Simulation summary

The (001) surface of Cu2HgTiTe4 (P-42m) was studied in r2SCAN meta-GGA, where its E_surf equals 0.43 J/m². Within DFT (PBEsol), PtHg (P4/mmm) is found to have an elastic shear modulus of 42 GPa and a Young's modulus E of 117 GPa. ThZrSe6 (Pm) (carriers: electrons) was studied in HSE06 hybrid DFT, where its me* (HSE06, lightest direction) equals 0.15 m0, its largest principal electron effective mass (HSE06) equals 3.67 m0, its assured HSE06 electron DOS effective mass equals 0.92 m0, its electron complexity factor (HSE06) equals 3.4, its assured electron complexity factor (HSE06) equals 3.4 and its minimum vertical separation between the two lowest conduction bands near the CBM (HSE06) equals 0.26 eV. CdTe (P6422) was studied in r2SCAN+rVV10, where its bulk modulus B0 equals 48 GPa. In experiments on CdTe (F-43m), the bulk modulus is 42.1 GPa. Ta5AlSb2 (I4/mcm) was studied in DFT (PBEsol), where its net magnetic moment μ equals 0.00 μB/atom. Within evGW0, MgAlSiAs3 (C2221) is found to have a calculated energy gap of 2.28 eV. NaCaPbInSe4 (Imma) was studied in r2SCAN meta-GGA, where its average volume per atom equals 25.7 Å3/atom. ScSiSe3 (R-3) (temperature: 300) was studied in r2SCAN+rVV10, where its κL along c at 300 K (r2SCAN-BTE) equals 1.64 W m-1 K-1. Within r2SCAN+rVV10, Cs3In5F12 (Im-3m) is found to have an average volume per atom of 18.7 Å3/atom. Within Boltzmann transport with scattering in proportion to the density of states (r2SCAN's bands fitted to HSE06's, with spin-orbit coupling), Li2LaScMg2Sb4 (P-3m1) (temperature: 300, bands: hse06) is found to have a thermoelectric power of the undoped compound at 300 K, with relaxation time inversely proportional to the density of states of 102 μV K⁻¹. Sn2SbTe2 (Pmn21) was studied in HSE06 hybrid DFT, where its calculated smallest direct gap equals 0.08 eV. The (10-12) surface plane of Ba2NiTeO6 (P-3m1) was studied in r2SCAN+U, where its E_surf equals 1.00 J/m². Within r2SCAN meta-GGA, Ag2MgGeTe4 (Pc) is found to have a lattice thermal conductivity along the most conductive direction at 300 K (BTE, r2SCAN) of 0.83 W m-1 K-1. Within r2SCAN meta-GGA, PbDyBi3Si3O13 (P63) is found to have an elastic shear modulus of 49 GPa and a Young's modulus E of 122 GPa. Ti2CN (P4/mmm) was studied in r2SCAN meta-GGA, where its heat of formation equals -1.50 eV per atom. Within AMSET without the carriers' screening of phonons (r2SCAN's bands fitted to HSE06's, with spin-orbit coupling), ordered In0.875Ga0.125P (F-43m) is found to have a Fröhlich scattering fraction for holes in the impurity-free crystal at 300 K of 85 %, an AMSET peak σS² along the most favorable axis divided by σS² along the least favorable axis at equal p-type doping and 300 K of 1.0, a doping-optimised p-type AMSET power factor along the most favourable axis at 300 K of 21.0 μW/(cm K²), an AMSET electrical conductivity at 300 K for a hole concentration of 10¹⁹ cm⁻³ of 108 S/cm and a μp from AMSET at 300 K and 10¹⁹ holes/cm³ of 67 cm² V⁻¹ s⁻¹.